At the r2SCAN+rVV10 level, monoclinic Cu$_2$YTe$_3$ (space group No. 12) shows a K$_0$ of 38 GPa.
At the r2SCANh level, monoclinic Rb$_4$LaBiI$_{10}$O$_{30}$ (space group No. 5) shows a ΔH$_f$ of -0.85 eV/atom.